Computed values

## cristobalite-like GeSe2 (I-42d), Si incorporated on the Se sublattice
r2SCAN+rVV10 with HSE06 band edges results
remark: a charge may not be stable
E(+/2+) - E_VBM: 0.51 eV
E_CBM - E(+/2+): 1.86 eV
E(0/+) - E_VBM: 0.56 eV
E_CBM - E(0/+): 1.81 eV
E(-/0) - E_VBM: 1.43 eV
E_CBM - E(-/0): 0.94 eV

## zinc-blende ZnSe (F-43m), interstitial Ni atom
HSE06 results
remark: a lower state may be missing; less sure for a partly filled d or f shell; the host's gap may be too narrow; this method missed its lab check
E(0/+) - E_VBM: 1.88 eV
E_CBM - E(0/+): 0.54 eV